1. delafossite copper indium oxide: HSE03 calculated widest gap near the Fermi level 1.424 eV, calculated gap between filled and empty levels 1.424 eV
2. W₂Mo₂S₅Se₃ (P3m1), bromine atom occupying a selenium lattice site (site 2 of 3), 1 in every 9 substituted: DFT-PBEsol calculated widest gap near the Fermi level 0.263 eV, calculated gap between filled and empty levels 0.000 eV
3. SnGeSiN4 (P21/m), neutral Si-on-Ge antisite, 28-atom cell: DFT-HSE06 calculated widest gap near the Fermi level 3.376 eV, calculated gap between filled and empty levels 3.376 eV
4. Sb₂Se₂Te (R-3m), germanium atom occupying an antimony lattice site, ε_biaxial = +3%, strain plane (0001) in the ordered-cell basis, doping level 1/14: PBE+D3 calculated widest gap near the Fermi level 0.244 eV, calculated gap between filled and empty levels 0.000 eV
5. 2H-molybdenum disulphide (P6₃/mmc), at a (0001) biaxial strain of +1%: DFT-HSE06 calculated widest gap near the Fermi level 1.251 eV, calculated gap between filled and empty levels 1.251 eV
6. sulphur (P3₂21), antimony substitutional, 1 in every 27 substituted: HSE06@PBE (remark: doubtful) calculated widest gap near the Fermi level 1.488 eV; vs experimental value: undoped S (native sulfur, Fddd): band gap = 2.6 eV (approximate)
7. α-cristobalite-like carbon dioxide: DFT-HSE06 calculated widest gap near the Fermi level 8.878 eV, calculated gap between filled and empty levels 8.878 eV
8. alpha-germanium(IV) nitride, sulfur atom occupying a nitrogen lattice site (site 1 of 4), 1 in every 16 substituted: DFT-PBEsol calculated widest gap near the Fermi level 1.703 eV, calculated gap between filled and empty levels 0.000 eV
9. BiSbSe₂Te, neutral antisite bismuth on the antimony sublattice in a sheet, supercell of 20 atoms: DFT-PBE calculated widest gap near the Fermi level 1.058 eV, calculated gap between filled and empty levels 1.058 eV
10. ordered Sn₀.₁₂₅Si₀.₈₇₅ (Pmm2): DFT-PBEsol calculated widest gap near the Fermi level 0.209 eV, calculated gap between filled and empty levels 0.209 eV
11. magnesium zinc cadmium selenide (Mg₅ZnCdSe₇) (Imm2), neutral vacancy on the selenium sublattice (site 2 of 7), supercell of 28 atoms: HSE06@PBE calculated widest gap near the Fermi level 1.479 eV, calculated gap between filled and empty levels 1.479 eV
12. Cd₅ZnSe₃Te₃ (Cm): LAK calculated widest gap near the Fermi level 1.067 eV, calculated gap between filled and empty levels 1.067 eV